Computed values

Compound	Space group	System	Theory	Remark	Aluminum-27 nuclear quadrupole coupling eQV_zz/h [MHz]	Local spin population from Voronoi analysis [electrons]
corundum (alumina)	-	interstitial copper atom (Cu_i), charge 0, spin 1/2, about C1 symmetry, nucleus: Al with 5 O at 1.79 to 2.21 Å and 1 Cu at 2.12 Å, with the most spin	DD-PBE0 on HSE06 geometries	this charge is never the stable one	-19.9	0.271
wurtzite aluminum nitride	P63mc	native aluminum interstitial (Al_i), charge 0, spin 1/2, about Cs symmetry, nucleus: Al with 4 N at 1.89 to 2.12 Å and 1 Al at 2.48 Å, 3.0 Å from the atom with the most spin, mean of 2 alike	PBEsol on HSE06 geometries	-	11.9	0.067